the reaction HCl* → Cl* + H* on Si-terminated PtSi(011) (axes b < a < c) precovered with 10.1 Si per nm² (slab area 1.58 × 10⁻¹⁴ cm² per cell) was studied in r2SCAN+rVV10//rev-vdW-DF2 (remark: not checked against measurements), where its reaction energy (each species adsorbed separately) equals -1.65 eV.
Within r2SCAN+rVV10, the reaction Ge-Ge + H2S → Ge-SH + H-Ge of one molecule with one Ge-Ge bond in amorphous GeSe (at one 2.59 Å bond picked for a low transition state, with the attacked Ge bonded to 3 Se and 1 Ge, and the leaving Ge to 2 Se and 2 Ge at angles of 95°, 100° and 168° to the bond) (remark: this method missed its lab check on reaction energies; a learned potential made the glass; other bonds change too) is found to have a reaction energy (from the free gas and the empty glass, negative if favourable) of 0.56 eV.
the reaction CH2CCH* → CHCCH* + H* on Hf/N-terminated HfN(100) was studied in optB88-vdW//rev-vdW-DF2 (remark: not checked against measurements), where its reaction energy (each species adsorbed separately) equals 0.11 eV.
Within RPBE//rev-vdW-DF2, the reaction AlH2(Cp)* → AlH2* + (Cp)* on Al-terminated D023-ZrAl3(110) (remark: this method puts whole depositions too far uphill) is found to have a reaction energy (each species adsorbed separately) of 0.34 eV.
Within optB88-vdW//rev-vdW-DF2, the bond scission of adsorbed NHN that gives N2* and H* on rhodium (100) (remark: not checked against measurements) is found to have a reaction energy (each species adsorbed separately) of -0.32 eV.
Within RPBE//rev-vdW-DF2, the reaction Si2H6* + I* → SiH3SiH2* + HI* on Mo(110) precovered with 5.3 I per nm² (1.12 nm² cell) (remark: not checked against measurements; an adsorbed state may be short-lived; only a state on top of the layer, and a chemisorbed one may have been missed; it may split as it lands; the layer rearranges into a higher form than its reference, and a lower one may exist; an adsorbate has partly split) is found to have a reaction energy (each species adsorbed separately) of 0.67 eV.
Within r2SCAN+rVV10, the reaction SiCl3* + H* → SiCl2* + HCl(g) (elimination from an adsorbed fragment; the group's Cl leaves with the other site's H) at two neighbouring atoms of a step's edge (Si-SiCl3 and Si-H) on otherwise H-covered Si(001)-2×1 with unrebonded SB steps (4.73 nm² cell) (remark: not checked against measurements; the path's product lies well above the lowest) is found to have a reaction energy (to the separated products) of 2.91 eV, a reaction energy (to the adsorbed products, before desorption) of 2.65 eV and a desorption energy of the gaseous product of 0.26 eV.
The reaction Al(CH3)3(g) + H* → Al(CH3)2* + CH4(g) (exchange with a surface group; the molecule's C atom bonds to the surface group's H atom, and the rest of the molecule stays on the surface) at a surface In atom on H-covered InN(0001) surface (three out of four top-layer atoms carry H, 1.30 nm² simulation cell) was studied in rev-vdW-DF2//r2SCAN+rVV10 (remark: not checked against measurements; a carrier lies partly on the slab's underside; a structure isn't fully relaxed; its electronic state is in doubt; other bonds change too; the product isn't quite the equation's), where its reaction energy (from the separated reactants to the separated products) equals -1.51 eV and its desorption energy of the gaseous product equals 0.17 eV.
Within optB88-vdW//rev-vdW-DF2, the reaction Al(dmap)I* → AlI* + dmap* on Al/Cu-terminated η2-CuAl(001) (axes b < c < a) (dmap: 1-dimethylamino-2-propoxide) (remark: this method puts whole depositions too far uphill) is found to have a reaction energy (each species adsorbed separately) of 0.45 eV.
Within r2SCAN+rVV10//rev-vdW-DF2, the reaction Ru(dmbd)(CO)* → Ru(CO)* + dmbd* on Al/Ru-terminated RuAl(110) (dmbd: 2,3-dimethylbutadiene) (remark: this method puts whole depositions too far uphill; the slab's lower magnetic state isn't used) is found to have a reaction energy (each species adsorbed separately) of 0.65 eV.
the reaction PtO(MeCp)* → PtO* + (MeCp)* on Pt(111) was studied in RPBE//rev-vdW-DF2 (remark: this method puts whole depositions too far uphill; an adsorbate's ring lies on the surface, and has nearly left its metal), where its reaction energy (each species adsorbed separately) equals -0.56 eV.
The etch step (*O)2Si(OH)2 + HF(g) + NH3(g) → (*O)2SiF(OH) + H2O(g) + NH3(g) (HF replacing OH, with NH3 as the proton's relay) on α-quartz SiO2(0001) with 9.7 geminal silanols per nm² (1.44 nm² cell) was studied in RPBE//r2SCAN+rVV10 (remark: not checked against measurements), where its reaction energy (from the separated reactants to the separated products) equals -0.20 eV, its reaction energy (from the separated reactants to the adsorbed products, before desorption) equals -0.30 eV and its desorption energy of both gaseous products equals 0.10 eV.
The reaction F* + H* → HF (ligand's removal by adsorbed hydrogen; following HF → F* + H*) on pristine Co(0001) surface (slab model with a 0.84 nm² lateral cell) was studied in RPBE//r2SCAN+rVV10 (remark: not checked against measurements), where its reaction energy (to the separated products) equals 0.43 eV, its reaction energy (to the adsorbed products, before desorption) equals 0.52 eV and its desorption energy of the gaseous product equals -0.09 eV.
The ligand transfer F* + TiCl4 → Cl* + TiFCl3, which hands Cl to a top Ga atom (originally bonded to 3 N and 3 F) on GaN(0001) with three F for every four top Ga atoms (periodic surface cell, 1.40 nm² in area) was studied in ωB97M-V//r2SCAN+rVV10 (remark: not checked against measurements; other bonds change too; the polar slab has an unscreened field), where its reaction energy (from the most strongly bound state found to the separated products) equals 2.77 eV.
the reaction SiH2I2* → SiH2I* + I* on Si-terminated CoSi2(111) precovered with 0.7 iPr-dad per nm² (1.49 nm² cell, iPr-dad: 1,4-diisopropyl-1,4-diazabutadiene) was studied in rev-vdW-DF2 (remark: not checked against measurements), where its reaction energy (each species adsorbed separately) equals -1.48 eV.
Within RPBE//rev-vdW-DF2, N2O* → NO* + N* on Ir(111) precovered with 9.7 O/nm² (slab area 1.03 × 10⁻¹⁴ cm² per cell) (remark: not checked against measurements; the layer rearranges into a higher form than its reference, and a lower one may exist; the search may have missed a lower arrangement of the layer) is found to have a reaction energy (each species adsorbed separately) of 1.13 eV.